DFT results

LaLuO3 in P3m1, (11-20) surface, 7.5 Å film by AM05 => E$_{vac}$ − E$_{CBM}$ 0.7 eV
TaRhNi4 in F-43m, neutral Ta vacancy, 24-atom cell by AM05 => electronic density of states near the Fermi level (within about 0.4 eV) 1.561 states/eV per atom, spin polarization near the Fermi level -0.42 %, net magnetic moment of the simulation cell (spin only) 0.112 Bohr magnetons, largest atomic spin magnetic moment 0.006 Bohr magnetons
Cs$_{2}$Li$_{3}$At$_{5}$ in C2/m, monoclinic, Mn$_\text{Li}$ (6-fold site), site fraction 1/9 by DFT (PBEsol) (remark: doubtful: the moment doesn't fit the electron count, so bands are partly filled on this k-mesh) => calculated largest energy gap near the Fermi level 1.527 eV, calculated E$_{gap}$ (HOMO-LUMO) 0.000 eV
Hf$_{4}$Ti$_{2}$Si$_{3}$Ge in Cm, monoclinic by DFT (r2SCAN) => ΔE$_{f}$ -0.7 eV atom⁻¹
Sb2Te5 in C2/m by rVV10 => bulk modulus K 16 GPa
AgAu$_{3}$Cu$_{2}$Sn$_{2}$ in Pm, monoclinic, V$_\text{Ag}$[0], 32-atom host supercell, chemical potentials taken from the elemental phases by hybrid DFT (HSE06) (remark: doubtful: it includes the strain energy of another functional's geometry) => E$_{form}$ 0.3 eV
Po$_{3}$Se in Im$\bar{3}$m, cubic by DFT (r2SCAN) => bulk modulus K 54 GPa
MnAu2Sn6 in Immm, (001) surface, 21.4 Å film by hybrid DFT (HSE06) => calculated band gap 0.0 eV
ZrTiSi$_{4}$ in Pmma, orthorhombic by r2SCAN+D3(BJ) => volume 15 Å³ per atom
orthorhombic LaGaO3 in Pnma by DFT (r2SCAN) => ΔE$_{f}$ -3.0 eV atom⁻¹
Sc$_{4}$Ru$_{3}$Fe in I4/mmm, tetragonal by MACE-MPA-0 (machine-learned potential) => bulk modulus K 131 GPa
Pb4SnTe5 in Immm, (100) surface, 4.5 Å film by DFT-LDA (remark: doubtful: it includes the strain energy of another functional's geometry) => γ$_{surf}$ 0.4 J/m^2
La$_{2}$AgAu in Pmn2$_{1}$, orthorhombic by SevenNet-l3i5 (machine-learned potential) => bulk modulus K 55 GPa
(001) Nb$_{6}$Mo$_{5}$Pt surface in Immm, orthorhombic, thickness t = 13.5 Å by hybrid DFT (HSE06) => WF 4.6 eV
ScAgTiS4 in Imma, Sb substituting for Ti, 1 in 4 by rMS-RPBEl (remark: doubtful: it includes the strain energy of another functional's geometry) => ΔE$_{sub}$ 3.5 eV
Y4CTe2 in C2/m, (001) surface, 7.3 Å film by PET-OMAD-S (machine-learned potential) => γ$_{surf}$ 0.5 J/m^2
Pt4CuAl7 in R3m, neutral Cu-on-Al antisite (site 1 of 7), 48-atom cell, from the pure elements by BEEF-vdW (remark: doubtful: it includes the strain energy of another functional's geometry) => E$_{form}$ 1.2 eV
In$_{5}$Al$_{2}$SiSb$_{6}$ in P1, triclinic, dopants on nearby sites by hybrid DFT (HSE06) => calculated E$_{gap}$ (HOMO-LUMO) 0.000 eV
CuFeSb in P4/nmm, (100) surface, 5.8 Å film by PET-OMat-S (machine-learned potential) => γ$_{surf}$ 1.0 J/m^2
(110) BaY$_{4}$In$_{5}$ surface in P4/mmm, tetragonal, thickness t = 5.3 Å by WC (remark: doubtful: it includes the strain energy of another functional's geometry) => γ$_{surf}$ 1.0 J/m^2
BiRu$_{3}$O$_{6}$ in R3, rhombohedral, H$_\text{i}$[0], 30-atom supercell by r2SCAN+D3(BJ) => electronic density of states near the Fermi level (within about 0.4 eV) 0.559 states/eV per atom
(110) MgInBi surface in F$\bar{4}$3m, cubic, thickness t = 7.4 Å by hybrid DFT (HSE06) => WF 3.9 eV
Mg11YCu in C2/m, neutral Cu-on-Mg antisite (next to 1 Cu, 12 Mg and 1 Y), 52-atom cell by DFT (r2SCAN) => mean outward NN displacement Δr around the defect -0.087 Å
Ti$_{2}$MnIr$_{2}$NiAl$_{2}$ in P$\bar{4}$m2, tetragonal, Ag$_\text{Ni}$, site fraction 1/4 by DFT (PBEsol) => electronic density of states near the Fermi level (within about 0.4 eV) 0.439 states/eV per atom
Y$_{2}$ScCu$_{3}$ in P4/mmm, tetragonal by DFT-LDA => electronic density of states near the Fermi level (within about 0.4 eV) 0.807 states/eV per atom
(110) Ta$_{4}$Ru surface in I4/m, tetragonal, thickness t = 5.1 Å by rev-vdW-DF2 (remark: doubtful: it includes the strain energy of another functional's geometry) => γ$_{surf}$ 3.4 J/m^2
InAl$_{6}$P$_{4}$As$_{3}$ in R3m, rhombohedral, Ge$_\text{P}$ (site 3 of 4), site fraction 1/12 by DFT (PBEsol) (remark: doubtful: it relaxed to a cell whose proportions differ from the given one's by over 8%) => ΔE$_{sub}$ 1.9 eV
Ag$_{2}$GaAl$_{4}$ in R$\bar{3}$m, rhombohedral, Pb$_\text{Ag}$, site fraction 1/8 by MACE-MPA-0 (machine-learned potential) => ΔE$_{sub}$ 1.4 eV
(11-20) rhombohedral CuK4RbSb2 surface in R-3m, no. 166, 11.8 Å film by SCAN+rVV10 => valence band maximum below the vacuum level 2.6 eV
WO$_{3}$ in P$\bar{4}$2$_{1}$m, tetragonal by TM => calculated largest energy gap near the Fermi level 1.396 eV, calculated E$_{gap}$ (HOMO-LUMO) 1.396 eV [experimental value: WO3 (γ, monoclinic I): band gap = 2.6 eV (298 K)]
CrCo$_{3}$ in Pm$\bar{3}$m, cubic, W$_\text{Cr}$, site fraction 1/8 by DFT (PBEsol) => lattice parameter a 3.459 Å, mean distance between the dopant and its 12 nearest neighbours 2.488 Å, change in average atomic volume 1.201 %
(110) Y$_{4}$IrAg$_{3}$ surface in P4/mmm, tetragonal, thickness t = 12.4 Å by hybrid DFT (HSE06) => WF 3.4 eV